intermetallic WCu7 in I4/mmm, no. 139 by vdW-DF-C09 -> mean density of states in a window of roughly ±0.2 eV centred on E_F 0.380 states/eV per atom
intermetallic Fe3Pt2Ni in C2/m, no. 12, P = 9 GPa by DFT (PBEsol) -> mean density of states in a window of roughly ±0.2 eV centred on E_F 0.715 states/eV per atom, DOS spin polarization near E_F -39.47 %, largest local spin magnetic moment μ_spin 2.752 μB
Fe6CdSi in R-3m, no spin by DFT (PBEsol) -> mean density of states in a window of roughly ±0.2 eV centred on E_F 1.940 states/eV per atom, total energy with respect to the ferromagnetically initialised solution 249.4 meV per Fe atom
Ru2CoNiSi4 (ruthenium cobalt nickel silicide) in Cmmm, no. 65, biaxial ε_∥ = +1.5%, (010) plane by DFT (r2SCAN) (remark: doubtful: the average over energy may be far from the value at the Fermi level itself, and can even change the other way) -> mean density of states in a window of roughly ±0.2 eV centred on E_F 0.615 states/eV per atom
TaWMo2C4 (tantalum tungsten molybdenum carbide) in P3m1, no. 156 by DFT (PBEsol) -> mean density of states in a window of roughly ±0.2 eV centred on E_F 0.343 states/eV per atom
V3Ir3Ge2Si in P-62m by DFT (r2SCAN) -> mean density of states in a window of roughly ±0.2 eV centred on E_F 0.334 states/eV per atom, DOS spin polarization near E_F 1.62 %, largest local spin magnetic moment μ_spin 1.804 μB
Mg3Y3AuSi2 (magnesium yttrium gold silicide) in P-62m, no. 189 by r²SCAN-L -> mean density of states in a window of roughly ±0.2 eV centred on E_F 0.269 states/eV per atom
Y3CoAl3Si2 (yttrium cobalt aluminum silicide) in P-62m, no. 189, [0001]–[1-100] shear strain: +3% by DFT-LDA -> mean density of states in a window of roughly ±0.2 eV centred on E_F 0.290 states/eV per atom
Hf2N (hafnium nitride) in I41/amd, no. 141 by DFT (PBEsol) -> mean density of states in a window of roughly ±0.2 eV centred on E_F 0.411 states/eV per atom
La2InTe (lanthanum indium telluride) in R-3m, no. 166 by hybrid DFT (HSE06) -> mean density of states in a window of roughly ±0.2 eV centred on E_F 0.404 states/eV per atom, Fermi-surface average of v_F 5.667 10⁵ m/s, G_VRH 22.61 GPa, VRH Young's modulus 58.96 GPa, elastic tensor component C11 77.18 GPa, elastic tensor component C12 25.67 GPa
WOI3 in C2/m, no. 12 by r²SCAN+rVV10 -> mean density of states in a window of roughly ±0.2 eV centred on E_F 0.644 states/eV per atom
LuNi5 in P6/mmm by DFT (r2SCAN) -> mean density of states in a window of roughly ±0.2 eV centred on E_F 0.742 states/eV per atom, DOS spin polarization near E_F -52.98 %, largest local spin magnetic moment μ_spin 0.456 μB